| formula | case | theory | closest bonding distance of adsorbate N to surface Ni [Å] |
|---|---|---|---|
| ZrCp(NMe2)3 adsorbed on bare Ni(111) | intact molecule, surface coverage 1.20 nm^-2 | rev-vdW-DF2 | 2.06 |